- hydroxylated α-cristobalite SiO₂(101) (4.9 OH/nm², single silanols), etch step (*O)SiF3 + CF4(g) → *OCF3 + SiF4(g) (CF4 breaking the last Si-O back bond; once the site has reacted with 2 HF), cell area 1.63 nm²: HSE06-D3(BJ)//r2SCAN+rVV10 lowest unoccupied orbital energy ε_LUMO of the slab relative to E_vac (post-step, any volatile product removed) -1.33 eV
- am-In₂O₃, O atom (bonded to 4 In; 2.97 Å from the defect) at an O vacancy holding one H (charge +1; as H on metal; the missing O was bonded to 3 In; nearest metals In at 2.1 Å, In at 2.3 Å, In at 3.1 Å, In at 3.7 Å and In at 3.9 Å): r2SCAN meta-GGA (remark: not checked against measurements; a learned potential made the glass; includes a lasting rearrangement of the glass; without the cell's charged background, about 0.2 eV higher per unit of positive charge; with the core hole its sign may differ) initial-state O 1s core-level binding energy shift relative to the O average in the defect-free film 0.20 eV, initial-state chemical shift of the O 1s XPS binding energy from the same atom's defect-free value 0.12 eV
- bare α-Al2O3(0001), etch step *AlCl + HCl(g) → *AlCl-Cl + H (on 1 O) (HCl splitting its H-Cl bond; once the site has reacted with 1 HCl), 1.37 nm² cell: transition-state theory on rev-vdW-DF2//r2SCAN+rVV10 (remark: not checked against measurements; a barrierless path may exist) log10 of the reaction rate per free site (s⁻¹) from the gas at 1 Torr and 250 °C 2.3, log10 of the reaction rate per free site (s⁻¹) from the gas at 1 Torr and 600 °C 2.3, log10 k_ads→TS (s⁻¹) at 25 °C, adsorbed state as reactant -0.9, log10 k_ads→TS (s⁻¹) at 250 °C, adsorbed state as reactant 4.7, log10 k_ads→TS (s⁻¹) at 600 °C, adsorbed state as reactant 7.7
- Ir(111), with a quarter layer of O in fcc hollows (2×2), S atom (bonded to H and C, and to Ir of the surface; donating an H bond to O) of intact adsorbed BuSH, coverage 0.98 per nm²: r2SCAN+rVV10 r(S-H) 1.35 angstrom, r(S-C) 1.84 angstrom, sulfur–iridium bond distance to the surface 2.33 angstrom, H-bond distance between its own H and the accepting O atom 2.22 angstrom, perpendicular height above the outermost heavy atom of the adsorbate-free substrate 1.2 angstrom
- amorphous 5:1:6 indium-gallium-zinc oxide, O atom (bonded to 1 In and 2 Zn; to 1 In and 3 Zn without the defect; 2.78 Å from the defect) at interstitial H (charge -1; as H on metal; nearest metals Zn at 1.7 Å, Zn at 1.8 Å, In at 2.6 Å, In at 2.9 Å and Ga at 3.0 Å): r2SCAN meta-GGA (remark: such values missed their lab check; a learned potential made the glass; usually not the lowest form at this charge; the sign means little, as η is near 1) nuclear quadrupole coupling constant C_Q of ¹⁷O 5.06 MHz, quadrupole asymmetry parameter η 0.96
- gas-phase reaction Al(CH3)2I → Al(CH3)I + CH3: ωB97M(2)//PBE0-D3(BJ) (remark: not checked against measurements) reaction enthalpy at 298 K 346.1 kJ mol⁻¹
- aqueous conversion of [Al(C2H5O7P2)(H2O)4] (octahedral, singlet, ligand bound by 2 phosphoryl O, protonated at alcohol O and phosphoryl O) to [Al(C2H6O7P2)(OH)(H2O)4] (octahedral, singlet, ligand bound by 1 phosphoryl O, protonated at alcohol O and phosphoryl O ×2), balanced by liquid water; ligand, in any protonation state: 1-hydroxyethane-1,1-diphosphonate: ωB97M-V/SMD//B3LYP-D4 with no outer waters (remark: not checked against measurements) standard Gibbs free energy change at 25 °C 19.2 kJ mol⁻¹
- Zr-doped Pca21 HfO₂, 75% of cation sites, with (010)-layered dopants occupying adjacent cation planes in sequence, stress-free Zr₂₄Hf₈O₆₄ supercell, uniform ferroelectric switching through the tetragonal phase: r2SCAN+rVV10 V‡ per cation site 33.77 Å3, calculated band gap E_g (at the transition state) 4.76 eV